Simulation summary

r2SCAN+rVV10 run on TlCu2Te3(0 1 0) slab (space group Cc, #9) finished: work function = 5.2 eV
DFT (r2SCAN) run on Hf2CoP(1 0 0) slab (space group P2_1/m, #11), NSP calculation finished: work function = 4.0 eV
DFT (r2SCAN) run on Sc3Au2Hg3 (space group P-62m), (10-10) surface finished: work function = 4.2 eV
DFT (r2SCAN) run on FeCo3Al2(1 0 3) slab (space group P4/mmm, #123) finished: work function = 4.9 eV